Computed values

r2SCAN meta-GGA gives a substitutional nitrogen impurity at the sulfur site (N_S) (next to 1 Be and 3 Zn) in BeCdZn2S4 (R3m) (sublattice concentration 1/16) a unit-cell edge length a of 3.735 Å, a lattice parameter c of 37.61 Å, a mean dopant–neighbour distance over the 4 closest atoms of 1.883 Å and a ΔV_atom/V_atom of -3.456 %.

DFT-LDA predicts that a neutral barium-on-strontium antisite defect (Ba_Sr) in BaSrPtZn (R3m) (simulation box of 28 atoms) has a mean density of states in a window of roughly ±0.4 eV centred on EF of 0.604 states/eV per atom.

r2SCAN meta-GGA gives Sn2Te5 (C2/m) a unit-cell edge length a of 14.61 Å, a b-axis length of 4.317 Å, a lattice parameter c of 9.915 Å, a ρ_calc of 5.637 g/cc, an average nearest-neighbor distance ⟨dNN⟩ of 2.879 Å and an angle β between the conventional lattice vectors a and c of 124.5 °.

r2SCAN meta-GGA gives Ga5AlP4Sb2 (Pmm2) a unit-cell edge length a of 4.015 Å, a b-axis length of 12.05 Å and a lattice parameter c of 5.680 Å.

HSE06 hybrid DFT predicts that a neutral B vacancy (site 2 of 2) in Ga2B3P5 (Imm2) (30-atom cell) has a calculated HOMO-LUMO gap of 0.000 eV.

HSE06 hybrid DFT gives the (100) surface of YMnFeSi2 (I-4m2) (5.8 Å film) a magnetization M of 1.15 μB per atom.

r2SCAN meta-GGA gives a (100)-oriented surface of Ca3Cu2Al7 (C2/m) (13.5 Å thick film) an average nearest-neighbor distance ⟨dNN⟩ of 2.688 Å, an extent of the slab's atomic coordinates along the surface normal of 11.97 Å and a smallest interatomic separation of 2.397 Å.

DFT (PBEsol) gives a (10-10)-cut slab of WTi2O6 (approximately 13 Å thick, indexed in the unit cell of the ordered structure) an E_vac − EF of 3.42 eV.

PET-OMat-S (machine-learned potential) predicts that As substituting for S in CuAlSSe (Cc) (1 in 10) has a substitutional energy of 1.69 eV.

r²SCAN+rVV10 gives CoCNO2H5Cl2 (C2/c) a unit-cell edge length a of 7.526 Å, a b-axis length of 11.29 Å and a lattice parameter c of 6.803 Å.

DFT (PBEsol) gives Zn2SeTe (I-42m) a calculated band gap of 1.08 eV. In experiments on ZnSe0.5Te0.5 (alloy, F-43m), the band gap is 2.12 eV.

r²SCAN+SOC predicts that a (10-10)-oriented surface of TiPd7Cu4 (P-3m1) (7.4 Å thick film) has an E_vac − EF of 4.94 eV.